HSE06 gives EuNi2GeSi in I4mm a calculated bandgap of 0.0 eV.

r²SCAN gives W₂N in No. 194 a calculated bandgap of 0.0 eV.